Calculated properties

DFT (r2SCAN) predicts that the monoclinic CoPd2Pt2(2 0 1) surface [P2/m] has a surface energy σ of 1.62 J/m². DFT (r2SCAN) gives the rhombohedral Li12Ge2S5(01-12) surface [R-3m] a surface energy σ of 0.61 J/m². r2SCAN+rVV10 gives the monoclinic Rh5In4Al(3 1 -2) surface [C2/m] a surface energy σ of 1.55 J/m². DFT (r2SCAN) predicts that the monoclinic Ho16Ga31Sb(1 0 1) surface [Cm] has a surface energy σ of 1.01 J/m². r2SCAN+rVV10 gives the cubic Zn3BeTe4(3 1 0) surface [P-43m] (remark: perhaps lowered by a distortion) a surface energy σ of 0.62 J/m². r2SCAN+D4 predicts that the trigonal CdTe3(10-10) surface [P-3m1] (remark: perhaps lowered by a distortion) has a surface energy σ of 0.06 J/m². RPBE predicts that the (103) surface of NiIn3 [I4/mmm] (no spin) has a surface energy σ of 0.47 J/m². DFT (r2SCAN) predicts that the monoclinic Zr7N9(2 0 3) surface [C2/m] has a surface energy σ of 1.98 J/m². r2SCAN+U predicts that the trigonal CaLa3Al6Th2O18(10-10) surface [P321] has a surface energy σ of 1.38 J/m². DFT (r2SCAN) predicts that the orthorhombic Pt2CuB(1 3 0) surface [Immm] has a surface energy σ of 1.29 J/m². DFT-PBEsol predicts that the hexagonal Pt3Sn(10-11) surface [P-6m2] has a surface energy σ of 1.51 J/m². DFT (r2SCAN) gives the hexagonal Co3Ni(20-21) surface [P63/mmc] a surface energy σ of 2.57 J/m². r2SCAN+rVV10 gives the (010) surface of Cu2BeSiTe4 [Pmn21] a surface energy σ of 0.38 J/m². DFT (r2SCAN) gives the orthorhombic Ni4GaGe(1 0 3) surface [Pmn21] (spin polarization neglected) a surface energy σ of 1.68 J/m². DFT (r2SCAN) gives the tetragonal MnAl2Ge(0 0 1) surface [P4/nmm] a surface energy σ of 0.89 J/m². DFT (r2SCAN) gives the calcium metagermanate perovskite(1 1 0) surface [Pnma] a surface energy σ of 1.24 J/m². DFT (r2SCAN) predicts that the trigonal Mn2Rh3Sb(11-20) surface [P-3m1] has a surface energy σ of 1.53 J/m². DFT (r2SCAN) predicts that the hexagonal Ba3Ca3CuSb2(0001) surface [P-62m] has a surface energy σ of 0.55 J/m². r2SCAN+rVV10 predicts that the rhombohedral CsAgTe(12-32) surface [R-3] (remark: perhaps lowered by a distortion) has a surface energy σ of 0.30 J/m². DFT (r2SCAN) gives the orthorhombic WReCo2P2(1 1 1) surface [Pmn21] a surface energy σ of 2.14 J/m². r2SCAN+rVV10 predicts that the cubic HgCd7Te8(1 1 0) surface [F-43m] has a surface energy σ of 0.36 J/m². DFT (r2SCAN) gives the cubic PaIrSi(1 0 0) surface [F-43m] a surface energy σ of 1.29 J/m². r2SCAN+rVV10 predicts that the monoclinic CsTl3F4(1 1 0) surface [Pm] has a surface energy σ of 0.23 J/m². DFT-PBEsol gives the tetragonal MgPt4Sn7(1 1 1) surface [I-42m] a surface energy σ of 0.84 J/m². DFT (r2SCAN) predicts that the monoclinic ZnGaAl2SiN5(1 0 -3) surface [P21] has a surface energy σ of 2.04 J/m². DFT (r2SCAN) gives the tetragonal NiPtZn2(1 0 3) surface [P4/mmm] (spin polarization neglected) a surface energy σ of 1.69 J/m². DFT (r2SCAN) gives the orthorhombic NiPd2Si3(1 1 1) surface [Pnma] (spin polarization neglected) a surface energy σ of 1.47 J/m². DFT (r2SCAN) gives the trigonal AlSi2C2N(11-20) surface [P3m1] a surface energy σ of 2.91 J/m². r2SCAN+rVV10 predicts that the triclinic C12As4N12BrF31(0 1 -1) surface [P1] has a surface energy σ of 0.12 J/m². DFT (r2SCAN) gives the orthorhombic Fe3Al2Si4(0 1 0) surface [Cmcm] (spin polarization neglected) a surface energy σ of 1.95 J/m². r2SCAN+rVV10 predicts that the (100) surface of NaSn2O3(OH)3 [Cm] has a surface energy σ of 1.01 J/m². DFT (r2SCAN) predicts that the triclinic Tl9GaTi3O12(0 0 1) surface [P1] has a surface energy σ of 0.22 J/m².